First-principles data

Tl2CaPbO6 in R3 by HSE06 hybrid DFT → calculated Eg (direct) 1.32 eV, bandgap calculated with spin–orbit coupling (SOC) 1.29 eV, calculated lowest direct energy gap with spin–orbit effects 1.29 eV
silver bismuth uranium sulfide (AgBi₂US₆) in R3 by HSE06 hybrid DFT → calculated Eg (direct) 2.31 eV
Be(H₂PO₂)₂ in P4₁2₁2 by HSE06 hybrid DFT → calculated Eg (direct) 7.52 eV, bandgap calculated with spin–orbit coupling (SOC) 7.52 eV
potassium zinc plutonium selenide (KZnPuSe₃) in Cmcm by r2SCAN+rVV10 → calculated Eg (direct) 0.70 eV, bandgap calculated with spin–orbit coupling (SOC) 0.50 eV
K2BO3 in P63/mmc by r2SCAN meta-GGA → calculated Eg (direct) 1.26 eV
InSb₂S₄F in C2/m by HSE06 hybrid DFT → calculated Eg (direct) 1.95 eV, bandgap calculated with spin–orbit coupling (SOC) 1.85 eV, calculated lowest direct energy gap with spin–orbit effects 1.91 eV
gold scandium telluride (AuScTe₂) in P2₁/c by HSE06 hybrid DFT → calculated Eg (direct) 1.13 eV, bandgap calculated with spin–orbit coupling (SOC) 0.97 eV, calculated lowest direct energy gap with spin–orbit effects 0.97 eV
Ba(N₃)Cl in P2₁/m by GW (G₀W₀@r2SCAN) → calculated Eg (direct) 7.23 eV, VBM quasiparticle weight Z 0.79, quasiparticle renormalization factor Z at the CBM 0.83, bandgap calculated with spin–orbit coupling (SOC) 7.06 eV, calculated lowest direct energy gap with spin–orbit effects 7.23 eV
Fe4OF7 in P21 by HSE06 hybrid DFT → calculated Eg (direct) 1.93 eV
potassium plutonium oxide (K₄PuO₅) in P-1 by r2SCAN+U → calculated Eg (direct) 1.16 eV, bandgap calculated with spin–orbit coupling (SOC) 1.09 eV
lithium lanthanum europium selenide (LiLaEuSe₃) in C2/m by HSE06 hybrid DFT → calculated Eg (direct) 1.07 eV
CsN₃S₂O₄ in P2₁/c by HSE06 hybrid DFT → calculated Eg (direct) 4.03 eV, bandgap calculated with spin–orbit coupling (SOC) 3.97 eV